Calculated properties

| compound | case | method | remark | result |
|---|---|---|---|---|
| Ru(0001) slab with an ordered (2×2) overlayer of O adatoms in threefold hcp positions (¼ monolayer) | C atom (in C8H10O2Ru; bonded to O and Ru, and to 3 Ru of the surface; one of 2 alike) of the adsorbed product of the step Ru(dmbd)(CO)3 → Ru(dmbd)(CO)2* + CO* (dmbd = 2,3-dimethylbutadiene), coverage 0.99 per nm² | RPBE ΔSCF on r2SCAN+rVV10 geometries | its lab check passed, but had no case like this; the product may have lower forms | binding energy E$_b$ of the carbon 1s level with respect to the Fermi energy after calibration to one experimental line 285.34 eV |
| amorphous SiO$_2$ surface at a coverage of 4.1 OH per nm² | C atom (in C3H7ClSi; bonded to 2 H, C and Si) of the adsorbed product of the step O-H* + O-Si(nPr)Cl2* → (O)2Si(nPr)Cl* + HCl (earlier: Si(nPr)Cl3 binds at O-H and loses Cl as HCl), coverage 0.69 per nm² | PBEsol ΔSCF on r2SCAN+rVV10 geometries | its lab check passed, but had no case like this; one small patch, and a learned potential made the glass; the surface is metastable, as it has a lower form; the product may have lower forms | C 1s core ionization energy (relative to the vacuum level of the surface with no adsorbate, calibrated using one experimental peak) 290.27 eV |
| Mo(110) with half a monolayer of O adsorbed at three-fold hollows in a (2×1) pattern | C atom (bonded to 3 H and C; one of 2 alike) of intact adsorbed AlMe2(OiPr), coverage 0.89 per nm² | RPBE ΔSCF on r2SCAN+rVV10 geometries | its lab check passed, but had no case like this; at best metastable, as a reacted form is lower | binding energy E$_b$ of the carbon 1s level with respect to the Fermi energy after calibration to one experimental line 284.53 eV |
| hydroxylated ($\bar{1}$11) face of monoclinic-phase HfO$_2$ bearing 2.3 terminal and 2.3 bridging OH groups per square nanometer | C atom (bonded to 3 H and O) of intact adsorbed Hf(MeCp)2Me(OMe), coverage 0.76 per nm² | PBEsol ΔSCF on r2SCAN+rVV10 geometries | its lab check passed, but had no case like this | C 1s core ionization energy (relative to the vacuum level of the surface with no adsorbate, calibrated using one experimental peak) 291.03 eV |
| gaseous 2-butyne | C atom (bonded to 2 C; one of 2 alike), isolated molecule | HSE06 ΔSCF on r2SCAN+rVV10 geometries | - | C 1s BE (vs. E$_{vac}$, one-point calibration to experiment) 290.18 eV; C 1s core-level shift with respect to C bound to 4 H atoms in gaseous CH$_4$ -0.66 eV |
| bare TiN(100) | C atom (bonded to O and W, and to Ti of the surface) of intact adsorbed W(CO)6, coverage 0.86 per nm² | r2SCAN ΔSCF on r2SCAN+rVV10 geometries | its lab check passed, but had no case like this | binding energy E$_b$ of the carbon 1s level with respect to the Fermi energy after calibration to one experimental line 284.56 eV |
| bare RuAl (110) substrate | C atom (in CH3Zn; bonded to 3 H and Zn) of reacted ZnMe2 (split into CH3Zn (on Ru) and CH3 (on Al and Ru)), coverage 1.00 per nm² | r2SCAN ΔSCF on r2SCAN+rVV10 geometries | its lab check passed, but had no case like this; other products may be lower | binding energy E$_b$ of the carbon 1s level with respect to the Fermi energy after calibration to one experimental line 282.95 eV |
| clean W(110) surface | C atom (in C3H9Si; bonded to 3 H and Si) of reacted SiHMe3 (split into C3H9Si (on W) and H (on W)), coverage 0.88 per nm² | RPBE ΔSCF on r2SCAN+rVV10 geometries | its lab check passed, but had no case like this; other products may be lower | binding energy E$_b$ of the carbon 1s level with respect to the Fermi energy after calibration to one experimental line 283.84 eV |